Computed values

Compound  Symmetry  System  Functional  Result  measured
ZnGa₂SiSb₄  I4̄2m  temperature: 600, bands: hse06, carriers: electrons, doping: 19  strained cells' levels (r2SCAN, without spin-orbit coupling)  electron DP constant 4.1 eV  -
Cs₂SnCl₄  Fmm2  -  r2SCAN+rVV10  net spin moment 0.00 Bohr magnetons per atom  -
beta-LiGaO₂  -  -  r2SCAN meta-GGA  elastic shear modulus 50 GPa; elastic modulus 129 GPa  -
BiVO₄  P2₁/c  -  r2SCAN meta-GGA  ρ 7.22 g/cc; energy above the convex hull of competing phases 76 meV/atom; cohesive energy (E_coh) 5.09 eV per atom  BiVO4 (pucherite, Pbcn): density = 6.57 g/cm³ (calculated from X-ray cell)
Be₁₂SiB₆  P3m1  -  r2SCAN meta-GGA  ρ 2.21 g/cc; energy above the convex hull of competing phases 77 meV/atom; cohesive energy (E_coh) 4.58 eV per atom; total density of states (TDOS) at EF 0.11 per eV per atom  -
ordered W₀.₅Mo₀.₅O₃  P1̄  -  r2SCAN+U with the gap of HSE06, with independent particles  thin-film extinction coefficient (k) at λ = 248 nm 1.61; n (film, λ = 248 nm) 2.87  -
CoNiBe2  P4/mmm  -  r2SCAN+rVV10  ρ 6.62 g/cc; energy above the convex hull of competing phases 7 meV/atom; total density of states (TDOS) at EF 0.42 per eV per atom  -
MgCoIn2  P42/mnm  -  DFT (PBEsol)  cell volume per atom 19.3 Å3/atom  -
1T-MoTe2  P-3m1  -  vdW-DF-cx  ρ 7.82 g/cc; energy above the convex hull of competing phases 174 meV/atom; total density of states (TDOS) at EF 0.35 per eV per atom  MoTe2 (P63/mmc): density = 7.7 g/cm³
Ga₂Te₅  Pnnm  -  r2SCAN+rVV10  elastic shear modulus 15 GPa; elastic modulus 39 GPa  -
Ti₂ZnN MAX phase  -  -  r2SCAN meta-GGA  elastic shear modulus 103 GPa; elastic modulus 253 GPa  -
MgZr₄C₄O  I4/m  -  r2SCAN meta-GGA  ρ 5.91 g/cc; cohesive energy (E_coh) 6.97 eV per atom; total density of states (TDOS) at EF 0.187 per eV per atom  -
Sr₂B₆O₁₁  P2/c  -  r2SCAN+rVV10  wavenumber of the lowest optical phonon at the Γ point 19 cm⁻¹; highest optical phonon frequency for q → 0 including the nonanalytic term 1608 cm⁻¹  -
InN  F4̄3m  temperature: 300, grain: 20  Boltzmann equation in PET-MAD, on a structure that the potential relaxed and DFT didn't  mean phonon thermal conductivity κph at room temperature and 20 nm grain size from the Boltzmann transport equation with a machine-learned interatomic potential 14.16 W m-1 K-1  -
CaNd₃Te₄  Pm3̄m  -  r2SCAN meta-GGA  ΔR between polarizations at 633 nm 0 points; imaginary part of the interband dielectric function averaged over 800–2500 nm 2.9; spectrally averaged (700–1350 nm) volume-normalised absorption of a small nanosphere in water 30.4 μm² per μm³; spectrally averaged (400–700 nm) volume-normalised absorption of a small nanosphere in water 11.4 μm² per μm³  -
Ba₃Ti₃O₆(BO₃)₂  P6̄2m  -  r2SCAN+rVV10 with independent particles and HSE06's gap  Abbe number Vd 24.4; variation of the optical absorption onset with polarisation 0.33 eV; ε∞ (IPA) 4.22; maximum theoretical power conversion efficiency (PCE) of a solar absorber layer 500 nm thick 0.0 %; α(589 nm) 0.00 per μm  -
B2 HfRu  -  spin-orbit: if heavy  the Boltzmann equation for a metal (r2SCAN, scaled by Ziman's formula, with PBEsol's spin-orbit correction)  Ziman resistivity ρe-ph at T = 77 K (r²SCAN plus SOC correction, if any) 0.81 uOhm cm  -
Cu4Zn3Ga  Im-3m  -  r2SCAN meta-GGA  signed spin polarisation of the current (majority +, minority −) 0.00 %; min. plasma freq. over all directions 8.49 eV; max. eigenvalue of the ωp tensor 8.49 eV; electron mean free path–resistivity product λρ_0 9.1 10⁻¹⁶ Ω m²; ρλ along the best axis 9.1 10⁻¹⁶ Ω m²; resistivity × electron MFP, worst axis 9.1 10⁻¹⁶ Ω m²  -
U₈VMo₂Tc  Imm2  -  r2SCAN+rVV10  cell volume per atom 17.4 Å3/atom  -
ZnSnO₂F₂  Pmmm  -  r2SCAN meta-GGA  cell volume per atom 11.9 Å3/atom  -
YInO2F2  P21  (21-1) surface  r2SCAN meta-GGA  γ_surf 0.97 J/m^2  -
Sn17Ge2  P1  -  HSEsol  calculated smallest direct gap 0.40 eV; ρ 5.58 g/cc; energy above the convex hull of competing phases 128 meV/atom  -
NaTl₂ScF₆  Fm3̄m  -  r2SCAN meta-GGA  formation energy per atom -3.12 eV per atom  -
ordered ZnGa₀.₅Al₀.₅(0001)  R3̄m  -  r2SCAN+rVV10  E_vac − EF 4.19 eV  -
V3Co2PN  P3m1  -  r2SCAN meta-GGA  formation energy per atom -0.44 eV per atom  -
Mg6HfN2  P-3m1  -  phonons alone in r2SCAN, at 300 K  electron MFP at room temperature from r²SCAN 15.3 nm  -
TaPt₃  Pmmn  -  r2SCAN meta-GGA  elastic shear modulus 97 GPa; elastic modulus 261 GPa  -
NF₃  Pnma  -  HSE06+D3  calculated smallest direct gap 9.45 eV; ρ 1.79 g/cc; energy above the convex hull of competing phases -476 meV/atom  -
BaIn₂O₃  P6₃22  -  r2SCAN meta-GGA  average screening-induced shift of the oxygen 1s level 1.00 eV  -
ScGeSbTe₄  Pnma  -  strained cells' levels (r2SCAN, without spin-orbit coupling)  hole deformation potential 1.8 eV  -
Be₄V₂O₉  P4̄  temperature: 300, grain: 20  Boltzmann equation in PET-MAD, on a structure that the potential relaxed and DFT didn't  mean phonon thermal conductivity κph at room temperature and 20 nm grain size from the Boltzmann transport equation with a machine-learned interatomic potential 6.06 W m-1 K-1  -
FeWO₄  P2/c  -  r2SCAN meta-GGA  formation energy per atom -1.99 eV per atom  formation enthalpy = -1155 kJ/mol (298 K)